According to HSEsol, the (100) surface of SrAuCuGe2 (space group I-4m2) (6.5 Å film) has a calculated band gap of 0.00 eV.

According to MVS, the ScAgSe2(10-10) surface (space group P-3m1) (6.7 Å film) has an ionization energy of 5.94 eV.

At the r2SCAN0 level, substitutional Sc on the Mg site in post-perovskite MgSiO3 (1 in 6) shows a calculated widest gap near the Fermi level of 5.161 eV, a calculated gap between filled and empty levels of 2.874 eV, a net spin moment of the cell of 1 μB and a largest spin moment on one atom of 0.777 μB. Experiment gives undoped MgSiO3 (enstatite, Pbca) a band gap of 8.8 eV (300 K, normal-incidence specular reflectance).

At the EAM (force field) level, TiCu3 (space group P63/mmc) shows a volume of 13.3 Å³/atom.

At the rSCAN level, V2In (space group I4/mmm) shows a density of states within about 0.4 eV of the Fermi level of 0.789 states/eV per atom.

According to HSE06, the CaZn3Ga(100) surface (space group I4mm) (4.2 Å film) has a density of states within about 0.2 eV of the Fermi level of 0.481 states/eV per atom.

According to HSEsol, the BeP2(001) surface (space group P21/c) (6.9 Å film) (remark: doubtful: it includes the strain energy of another functional's geometry) has a surface energy of 1.19 J/m2.

According to r2SCAN+D3(BJ)-ATM, a neutral Cu vacancy defect (site 2 of 3) in ordered SrCu2Sn0.5Ge1.5 (space group P-4m2) (30-atom cell) has a density of states within about 0.4 eV of the Fermi level of 0.417 states/eV per atom.

At the HISS level, the LaCoO3(001) surface (space group Pnma) (5.4 Å film) shows a calculated band gap of 3.62 eV. Experiment gives bulk LaCoO3 (perovskite, R-3c) a band gap of 0.8 eV (approximate value).

At the r2SCAN+rVV10 level, substitutional Li on the Ni site (next to 4 Fe, 6 Ni and 2 Pd) in Fe2Pt2PdNi3 (space group P4mm) (1 in 12) (remark: doubtful: it includes the strain energy of another functional's geometry) shows a substitution energy of 0.30 eV.

According to HISS, the Mg2PbS3(11-20) surface (space group P-3m1) (3.8 Å film) has an ionization energy of 6.55 eV.

According to HSE06, a neutral Sc-on-Y antisite in YScInAl (space group P4mm) (32-atom cell, from the pure elements) (remark: doubtful: it includes the strain energy of another functional's geometry) has a defect formation energy of 0.24 eV.

According to PBEsol, CrGe2 (space group Pnma) has a volume of 14.0 Å³/atom.

According to PBEsol, a neutral Se vacancy defect (site 4 of 4) in a sheet of WV3Se8 (36-atom cell) has a density of states within about 0.4 eV of the Fermi level of 0.538 states/eV per atom, a spin polarisation near the Fermi level of -2.95 %, a net spin moment of the cell of 2.643 μB and a largest spin moment on one atom of 0.374 μB.

At the PBEsol level, the CsGaBiH(11-20) surface (space group P3m1) (11.3 Å film) shows a surface energy of 0.34 J/m2.

At the SG4 level, V2CS (space group R-3m) (remark: doubtful: it includes the strain energy of another functional's geometry) shows an energy of formation of -0.78 eV/atom.

According to r2SCAN, substitutional Pd on the Au site (next to 3 Au) in Ba2Au3Ge (space group Pmm2) (16.7% Pd) has a density of states within about 0.4 eV of the Fermi level of 0.490 states/eV per atom.

At the optB88-vdW level, the WN2(10-11) surface (space group P6422) (11.9 Å film) shows an ionization energy of 5.14 eV.

At the r2SCAN level, Hf substituting for Zr in C15 ZrCo2 (space group Fd-3m) (1 in 8) shows a density of states within about 0.4 eV of the Fermi level of 1.203 states/eV per atom.

At the PBEsol level, Sr2OsRhO6 (space group R-3) shows a net moment of 0.27 μB/atom.

At the PET-OMat-S (machine-learned potential) level, the Ti4Mo(110) surface (space group I4/m) (10.1 Å film) shows a surface energy of 1.57 J/m2.

According to HSE12s, substitutional Sn on the Zr site in Zr2ZnN (space group R-3m) (1 in 14) has a density of states within about 0.4 eV of the Fermi level of 0.376 states/eV per atom.

At the r2SCAN level, the Cs2ReFBr5(100) surface (space group I4mm) (7.5 Å film) (remark: not the ground state) shows an electron affinity of 4.10 eV.

At the AM05 level, Au substituting for Zr in Al4Zr2C5 (space group R-3m) (1 in 8) (remark: doubtful: it includes the strain energy of another functional's geometry) shows a substitution energy of 6.87 eV.

At the PBEsol level, the FePt3Ga(100) surface (space group C2/c) (8.7 Å film) shows a surface energy of 1.70 J/m2.

According to LDA, In3B2PAs4 (space group Imm2) (remark: doubtful: it includes the strain energy of another functional's geometry) has an energy of formation of 0.12 eV/atom.

According to PBEsol, WNi3 (space group Pm-3n) has a bulk modulus of 270 GPa.

At the HSE06 level, substitutional Pd on the Ca site in brownmillerite Ca2Al2O5 (1 in 8) shows a lattice constant a of 14.30 Å, a lattice constant b of 5.410 Å, a lattice constant c of 5.239 Å, a mean distance from the doped site to its 7 nearest neighbours of 2.393 Å and a change in volume per atom of -0.225 %.

At the PBEsol level, substitutional Hf on the Lu site in LuPtAl (space group Pnma) (1 in 8) shows a density of states within about 0.4 eV of the Fermi level of 0.497 states/eV per atom.

According to WC, a film with its surfaces parallel to the (001) planes of Pd2Au4In3 (about 8 Å thick (on the ordered crystal's own axes)) has a work function of 4.62 eV.

At the SOGGA11 level, SrYAu2Zn2 (space group C2/m) shows a volume of 24.5 Å³/atom.

According to PET-OMat-S (machine-learned potential), a neutral interstitial He atom in Ca5Ge3 (space group I4/mcm) (32-atom cell, Ge-rich) has a defect formation energy of 0.04 eV.